Calculated properties

We ran r2SCAN on cubic aluminum fluoride (I4_132, #214) and found that its magnetization M is 0.00 μ_B/atom. When monoclinic SrScAlTiO6 (P2_1, #4) is calculated with r2SCAN, the magnetization M is 0.00 μ_B/atom. We ran r2SCAN+rVV10 on LaCr3As3 (P4/nmm) (remark: the magnetic order is undecided) and found that its magnetization M is 0.00 μ_B/atom. When tetragonal MgGaAt5 (I-4, #82) is calculated with r2SCAN+rVV10, the magnetization M is 0.00 μ_B/atom.